DFT results

## tin niobate (space group Pbcn)
DFT-r2SCAN results
magnetic moment: 0.00 μB/atom